At the r²SCAN level, Sn at the symmetric tilt GB in hcp Ru with boundary plane (11-24) and tilt axis [1-100] (substitutional solute on the Ru site, 3.1 atoms nm⁻²) shows a min. Sn-Ru interatomic distance, d_min of 2.81 Å, a Bader charge of the Sn solute of 0.54 e and an extra boundary-normal displacement of the grains compared with the clean boundary (positive = expansion) of 0.18 Å.